Calculated properties

At the r2SCAN level, Al substituting for In near the a-HfO<sub>2</sub>/a-In<sub>3</sub>GaZn<sub>2</sub>O<sub>8</sub> interface (1.5 Å deep in a-In<sub>3</sub>GaZn<sub>2</sub>O<sub>8</sub>, measured from interface 1) (remark: one site in one model; one charge is only metastable; the glass itself may hold the carrier; the same calculation in HSE06 missed its lab check) shows a (+1/0) charge transition level above the a-In<sub>3</sub>GaZn<sub>2</sub>O<sub>8</sub> VBM of -0.14 eV.
According to TASK, Al on In's site with added H near the interface of amorphous Al2O3 on amorphous In3GaZn2O8 (0.1 Å into the amorphous Al2O3 from interface 1) (remark: one site in one model; one charge is only metastable; the glass itself may hold the carrier; includes a wider rearrangement of the stack; its depth differs with its charge; the same calculation in HSE06 missed its lab check) has a (+3/+1) charge transition level above the a-In<sub>3</sub>GaZn<sub>2</sub>O<sub>8</sub> VBM of -0.58 eV and a (+2/+1) charge transition level above the a-In<sub>3</sub>GaZn<sub>2</sub>O<sub>8</sub> VBM of -0.93 eV.